First-principles data

Ba4TeSe3 (Pmmm, No. 47) / r²SCAN+rVV10 and r²SCAN / strongest infrared line: 98 cm-1 / strongest infrared line's intensity: 354 km/mol / total infrared intensity: 1419 km/mol / highest polar longitudinal frequency: 169 cm-1
MnV(P2O7)2 (P1, No. 1) / r²SCAN+U and HSE06 / strongest infrared line: 974 cm-1 / strongest infrared line's intensity: 4467 km/mol / total infrared intensity: 28871 km/mol / highest polar longitudinal frequency: 1283 cm-1
BaIn2Se2S2 (Cccm) / r²SCAN+rVV10 and r²SCAN / strongest infrared line: 174 cm-1 / strongest infrared line's intensity: 299 km/mol / total infrared intensity: 1714 km/mol / highest polar longitudinal frequency: 328 cm-1
SrSnGeO5 (C2/c, No. 15) / r2SCAN / strongest infrared line: 726 cm-1 / strongest infrared line's intensity: 825 km/mol / total infrared intensity: 5108 km/mol / highest polar longitudinal frequency: 841 cm-1
Pb3ZrTi2O9 (Cm) / r2SCAN / strongest infrared line: 208 cm-1 / strongest infrared line's intensity: 3430 km/mol / total infrared intensity: 22590 km/mol / highest polar longitudinal frequency: 821 cm-1
Ca12Bi4PN3 (Im-3m, No. 229) / r²SCAN+rVV10 and r²SCAN / strongest infrared line: 261 cm-1 / strongest infrared line's intensity: 9686 km/mol / total infrared intensity: 19483 km/mol / highest polar longitudinal frequency: 491 cm-1
β-barium metaphosphate / r2SCAN / strongest infrared line: 851 cm-1 / strongest infrared line's intensity: 1021 km/mol / total infrared intensity: 5718 km/mol / highest polar longitudinal frequency: 1335 cm-1
Cr4Se3S3 (R3, No. 146) / r²SCAN and PBEsol+U / strongest infrared line: 336 cm-1 / strongest infrared line's intensity: 1277 km/mol / total infrared intensity: 3309 km/mol / highest polar longitudinal frequency: 354 cm-1
zirconium phosphate sulfate (Cc, No. 9) / r2SCAN / strongest infrared line: 1008 cm-1 / strongest infrared line's intensity: 3118 km/mol / total infrared intensity: 21799 km/mol / highest polar longitudinal frequency: 1272 cm-1
Au3P11 (Cm) / r2SCAN / strongest infrared line: 438 cm-1 / strongest infrared line's intensity: 72.8 km/mol / total infrared intensity: 359 km/mol / highest polar longitudinal frequency: 478 cm-1
hafnium titanate (P2/c, No. 13) / r2SCAN / strongest infrared line: 429 cm-1 / strongest infrared line's intensity: 1404 km/mol / total infrared intensity: 8019 km/mol / highest polar longitudinal frequency: 832 cm-1
cadmium(II) selenide (R3m, No. 160) / r²SCAN+rVV10 and r²SCAN / strongest infrared line: 169 cm-1 / strongest infrared line's intensity: 202 km/mol / total infrared intensity: 310 km/mol / highest polar longitudinal frequency: 206 cm-1 [experiment: CdSe (P63mc): zone-centre LO phonon 207.25 cm⁻¹ (single crystal, A1 or E1 not distinguished, Raman scattering)]
Cu3NbTe3S (R3m) / r²SCAN+rVV10 and r²SCAN / strongest infrared line: 407 cm-1 / strongest infrared line's intensity: 154 km/mol / total infrared intensity: 254 km/mol / highest polar longitudinal frequency: 413 cm-1
dipraseodymium trioxide (Ia-3, No. 206) / r2SCAN / strongest infrared line: 249 cm-1 / strongest infrared line's intensity: 1811 km/mol / total infrared intensity: 4380 km/mol / highest polar longitudinal frequency: 559 cm-1
In2P2O7 (P21/c) / r2SCAN / strongest infrared line: 1161 cm-1 / strongest infrared line's intensity: 1353 km/mol / total infrared intensity: 7918 km/mol / highest polar longitudinal frequency: 1254 cm-1
Sr2ZnHfS5 (Cmc2_1, No. 36) / r2SCAN / strongest infrared line: 146 cm-1 / strongest infrared line's intensity: 1037 km/mol / total infrared intensity: 3899 km/mol / highest polar longitudinal frequency: 362 cm-1
Ca2ScRuO6 (P21/c) / r²SCAN and HSE06 / strongest infrared line: 530 cm-1 / strongest infrared line's intensity: 1801 km/mol / total infrared intensity: 14514 km/mol / highest polar longitudinal frequency: 770 cm-1
Ca5Al2P6 (Pbam) / r2SCAN / strongest infrared line: 250 cm-1 / strongest infrared line's intensity: 1336 km/mol / total infrared intensity: 7235 km/mol / highest polar longitudinal frequency: 431 cm-1
Te2SO4F6 (P212121) / r2SCAN / strongest infrared line: 1086 cm-1 / strongest infrared line's intensity: 1559 km/mol / total infrared intensity: 7732 km/mol / highest polar longitudinal frequency: 1157 cm-1
As2Se2S (R-3m, No. 166) / r²SCAN+rVV10 and r²SCAN / strongest infrared line: 55 cm-1 / strongest infrared line's intensity: 6219 km/mol / total infrared intensity: 7071 km/mol / highest polar longitudinal frequency: 281 cm-1
ZnCrO(PO4) (C2/c, No. 15) / r²SCAN+U and HSE06 / strongest infrared line: 1041 cm-1 / strongest infrared line's intensity: 1252 km/mol / total infrared intensity: 6637 km/mol / highest polar longitudinal frequency: 1153 cm-1
SmBi2O4I (P4/mmm, No. 123) / r2SCAN / strongest infrared line: 257 cm-1 / strongest infrared line's intensity: 5198 km/mol / total infrared intensity: 7830 km/mol / highest polar longitudinal frequency: 513 cm-1
SrPt(PO4)2 (C2/m, No. 12) / r2SCAN / strongest infrared line: 891 cm-1 / strongest infrared line's intensity: 3388 km/mol / total infrared intensity: 9878 km/mol / highest polar longitudinal frequency: 1192 cm-1
CaNbF6 (C2/m, No. 12) / r²SCAN and HSE06 / strongest infrared line: 523 cm-1 / strongest infrared line's intensity: 799 km/mol / total infrared intensity: 3057 km/mol / highest polar longitudinal frequency: 656 cm-1
LaTiSbO6 (P-31c, No. 163) / r2SCAN / strongest infrared line: 404 cm-1 / strongest infrared line's intensity: 2456 km/mol / total infrared intensity: 9782 km/mol / highest polar longitudinal frequency: 714 cm-1
calcium zirconium trioxide (R3c, No. 161) / r2SCAN / strongest infrared line: 326 cm-1 / strongest infrared line's intensity: 1633 km/mol / total infrared intensity: 6027 km/mol / highest polar longitudinal frequency: 724 cm-1
Ba2CoB6O12 (R-3) / r²SCAN+U and HSE06 / strongest infrared line: 1413 cm-1 / strongest infrared line's intensity: 6928 km/mol / total infrared intensity: 17046 km/mol / highest polar longitudinal frequency: 1534 cm-1
Bi6ZnO8(SO4)2 (C2, No. 5) / r2SCAN / strongest infrared line: 1060 cm-1 / strongest infrared line's intensity: 2809 km/mol / total infrared intensity: 21155 km/mol / highest polar longitudinal frequency: 1191 cm-1
Ba6PtRu2O12Cl2 (P-3m1, No. 164) / r²SCAN and HSE06 / strongest infrared line: 627 cm-1 / strongest infrared line's intensity: 5622 km/mol / total infrared intensity: 13881 km/mol / highest polar longitudinal frequency: 775 cm-1
Hf2ZrGeO8 (I-42m) / r2SCAN / strongest infrared line: 566 cm-1 / strongest infrared line's intensity: 3789 km/mol / total infrared intensity: 11868 km/mol / highest polar longitudinal frequency: 795 cm-1
lead sulphate (Pnma, No. 62) / r2SCAN / strongest infrared line: 1003 cm-1 / strongest infrared line's intensity: 1092 km/mol / total infrared intensity: 4546 km/mol / highest polar longitudinal frequency: 1247 cm-1
NiTa2O6 (P42/mnm) / PBEsol+U / strongest infrared line: 278 cm-1 / strongest infrared line's intensity: 3938 km/mol / total infrared intensity: 13639 km/mol / highest polar longitudinal frequency: 860 cm-1